## PdCu<sub>3</sub>/6H-SiC(0001) metal-semiconductor junction
r²SCAN with HSE06 band edges results
remark: this method failed its lab check
electron injection barrier: 1.43 eV
hole injection barrier: 1.48 eV

## NiGa/Cd<sub>2</sub>SeTe(001) metal-semiconductor junction
r²SCAN with HSE06 band edges results
remark: this method failed a lab check: a barrier's change between two contacts on one III–V crystal; this method failed a lab check: a barrier's change between two nitrides or other such compounds on Si or Ge
electron injection barrier: 0.35 eV
hole injection barrier: 0.75 eV